Computed values

According to rev-vdW-DF2, ordered PtTe₀.₁₂₅Se₀.₈₇₅ (R3m, no. 160) has a formation energy of -0.3 eV per atom.

At the DFT-LDA level, a 2D sheet of W₂Mo₃S₉Se (Cm, no. 8) (2 monolayers) shows a computed minimum direct band gap of 1.560 eV.